Computed values

| compound | symmetry | system | functional | remark | defect formation energy [eV] |
|---|---|---|---|---|---|
| cubic ordered Mg0.75Zn0.25S | Pm-3m, #221 | neutral Zn self-interstitial, 32-atom simulation cell, with respect to the elemental phases | DFT-PBE | doubtful: it includes the strain energy of another functional's geometry | 2.5 |